{"formula": "AgAlTe2", "sg": "I-42d", "case": "-0.8% biaxial strain in the (001) plane", "xc": "PET-OMat-S (machine-learned potential)", "strain-induced change in total energy [meV per atom]": 0.597, "mean in-plane normal stress in the tension-positive convention [GPa]": -0.381}